DFT results

crystal  symmetry  functional  volume [Å^3/atom]
Mn2FeRu  No. 139  DFT-r2SCAN  13.0